Crystal; Symmetry; Functional; Result
Sr3NbRu2O9; Cmmm; revPBE; "electronic DOS in a window of about ±0.4 eV centered on the Fermi energy 0.353 states/eV per atom; spin polarization near the Fermi level -40.93 %; maximum site-projected spin moment 1.023 μ_B"
orthorhombic Ni3RuSi8; Cmmm; GGA-PBE; electronic DOS in a window of about ±0.4 eV centered on the Fermi energy 0.256 states/eV per atom
hexagonal WV2P3; P-62c; LAK; electronic DOS in a window of about ±0.4 eV centered on the Fermi energy 0.451 states/eV per atom
TiNbO4; I41/a; DFT-LDA; electronic DOS in a window of about ±0.4 eV centered on the Fermi energy 0.655 states/eV per atom